DFT results

With r²SCAN, we obtain for an O vacancy with added 2 H near the interface of SiO2 on the polar faces of 4H-SiC (0.7 Å into the a-SiO2 from interface 2, (000-1) C face of 4H-SiC in contact with SiO2) (remark: one site in one model; this method missed its lab check) a Si-H bond length (charge state 0) of 1.454 Å, a harmonic Si-H stretch wavenumber (charge state 0) of 2376 cm-1, an anharmonic Si-H stretch wavenumber (charge state 0) of 2311 cm-1, a harmonic Si-D stretch wavenumber (charge state 0) of 1710 cm-1 and an anharmonic Si-D stretch wavenumber (charge state 0) of 1676 cm-1.